{"compound": "Z-phase NbCrN", "system": "Cu_Cr center, doped with 25% copper and biaxially strained by -1.2% in the (001) plane", "method": "DFT-PBEsol", "density of electronic states g(E) within roughly 0.4 eV on either side of the Fermi level [states/eV per atom]": 0.475}
{"compound": "Ir2MoWO10", "space_group": "Cm", "method": "revPBE", "density of electronic states g(E) within roughly 0.4 eV on either side of the Fermi level [states/eV per atom]": 0.301}
{"compound": "rock-salt AlAs", "system": "Cd_Al center, sublattice concentration 1/16", "method": "DFT-r2SCAN", "density of electronic states g(E) within roughly 0.4 eV on either side of the Fermi level [states/eV per atom]": 0.353}
{"compound": "Al2WMo3", "space_group": "P2/m", "method": "DFT-PBEsol", "density of electronic states g(E) within roughly 0.4 eV on either side of the Fermi level [states/eV per atom]": 0.647}
{"compound": "TiSe2", "system": "2D form", "method": "LDA+SOC", "density of electronic states g(E) within roughly 0.4 eV on either side of the Fermi level [states/eV per atom]": 0.389}
{"compound": "A15 Cr3Pt", "space_group": "Pm-3n", "system": "neutral Pt vacancy, 32-atom cell", "method": "AM05", "density of electronic states g(E) within roughly 0.4 eV on either side of the Fermi level [states/eV per atom]": 1.261, "largest local spin magnetic moment μ_spin [μ_B]": 0.006}
{"compound": "Ta2AsP", "space_group": "Imm2", "system": "neutral As-on-Ta antisite (next to 2 As and 4 P), 36-atom cell", "method": "r2SCAN+SOC", "density of electronic states g(E) within roughly 0.4 eV on either side of the Fermi level [states/eV per atom]": 0.267}
{"compound": "TaNb3N4Br4", "space_group": "P3m1", "method": "PBE+D3(BJ)", "density of electronic states g(E) within roughly 0.4 eV on either side of the Fermi level [states/eV per atom]": 0.466, "NbNBr–TaNBr mixing energy (P3m1 endmembers as reference) [meV/atom]": -9.165}
{"compound": "HfZr2N3", "space_group": "P2_1/m", "system": "Vac_N[0] center (next to 3 Hf and 3 Zr), supercell size: 24 atoms", "method": "DFT-PBEsol", "density of electronic states g(E) within roughly 0.4 eV on either side of the Fermi level [states/eV per atom]": 0.347}
{"compound": "Hf4SeS3Te4", "space_group": "P3m1", "method": "PBE+D3(BJ)", "density of electronic states g(E) within roughly 0.4 eV on either side of the Fermi level [states/eV per atom]": 0.207}
{"compound": "InPbTe2", "space_group": "R-3m", "system": "Sn_In center, sublattice concentration 1/7", "method": "DFT-PBE", "remark": "doubtful", "density of electronic states g(E) within roughly 0.4 eV on either side of the Fermi level [states/eV per atom]": 0.427}
{"compound": "ScRuP", "space_group": "P-62m", "system": "Sc_Ru[0] center, supercell size: 27 atoms", "method": "DFT (LDA)", "density of electronic states g(E) within roughly 0.4 eV on either side of the Fermi level [states/eV per atom]": 0.422}